Calculated properties

DFT (r2SCAN) predicts that a substitutional Cu impurity at the Al site (Cu(Al)) in InAl3As4 (P-43m) (an ordered alloy) (remark: this charge state isn't settled) has a Bader charge of the Cu atom (defect charge 0) of 0.32 e.
r2SCAN+rVV10 predicts that a top Cu atom (originally bonded to 4 Cl) carrying 1 SMe2 on (001) surface of CuCl2 (1.67 nm² cell) (remark: a lower magnetic state may exist; a state may be metastable) has a Bader charge of the Cu atom of 0.93 e, a total Bader charge of the ligands of 0.32 e, an outward displacement of the Cu atom of 1.49 Å, a length of the Cu atom's shortest bond to the surface of 2.28 Å and a number of the Cu atom's remaining bonds to the surface of 4.
r2SCAN+rVV10 gives a substitutional Cu impurity at the Mg site (Cu(Mg)) in Mg3CdTe4 (P-43m) (an ordered alloy) a Bader charge of the Cu atom (defect charge +1) of 0.35 e, a Bader charge of the Cu atom (defect charge 0) of 0.35 e and a Bader charge of the Cu atom (defect charge -1) of 0.24 e.